First-principles data

DFT-PBEsol run on CdGeP2 in R3m, (11-20) slab, 8.0 Å thin film finished: ionisation energy = 5.1 eV